{"compound": "In₃Al₂N₂P₃", "space_group": "No. 160", "system": "+1.2% uniaxial strain along [1-100]", "method": "PET-OMAD-S (machine-learned potential)", "lowest zone-centre optic mode frequency (negative when imaginary) [cm⁻¹]": 38.62}
{"compound": "GeClBr", "space_group": "No. 31", "method": "r²SCAN+rVV10", "lowest zone-centre optic mode frequency (negative when imaginary) [cm⁻¹]": 40.66}
{"compound": "awaruite (Ni₃Fe)", "system": "-1.2% biaxial strain in the (001) plane", "method": "MACE-MPA-0 (machine-learned potential)", "lowest zone-centre optic mode frequency (negative when imaginary) [cm⁻¹]": 194.8}
{"compound": "Cd6ZnSe7", "space_group": "R3m", "method": "r2SCAN", "lowest zone-centre optic mode frequency (negative when imaginary) [cm⁻¹]": 19.08}
{"compound": "HfTe₂", "space_group": "No. 186", "system": "-2% biaxial strain in the (0001) plane", "method": "rVV10", "lowest zone-centre optic mode frequency (negative when imaginary) [cm⁻¹]": 16.58}
{"compound": "GaNbO4", "space_group": "I-4", "method": "PBEsol", "lowest zone-centre optic mode frequency (negative when imaginary) [cm⁻¹]": 25.65, "mean electronic dielectric constant ε_∞": 2.461, "mean long-wavelength refractive index": 1.569, "optical anisotropy Δn (n_e − n_o)": 0.000}
{"compound": "CdZn4Se5", "space_group": "R3m", "system": "-0.75% biaxial strain in the (0001) plane", "method": "Stillinger-Weber (force field)", "lowest zone-centre optic mode frequency (negative when imaginary) [cm⁻¹]": 40.15}
{"compound": "ordered Cd₀.₈Zn₀.₂Se₀.₂Te₀.₈", "space_group": "No. 119", "system": "-0.75% biaxial strain in the (001) plane", "method": "PBEsol", "lowest zone-centre optic mode frequency (negative when imaginary) [cm⁻¹]": 28.75}